Computed values

[r²SCAN+rVV10] RuCp2 adsorbed on bare WC(0001), ending in W, molecular adsorption, coverage 1.14 nm⁻² (remark: partly dissociated, with a bond stretched by over 18%): shortest bond from adsorbate Ru to surface W = 2.54 angstrom, shortest bond from adsorbate C to surface W = 2.16 angstrom, largest adsorption-induced change in Ru-C bond length = 2.350 angstrom, largest C-C bond length change, adsorbed minus free molecule = 0.146 angstrom, largest adsorption-induced change in C-H bond length = 0.022 angstrom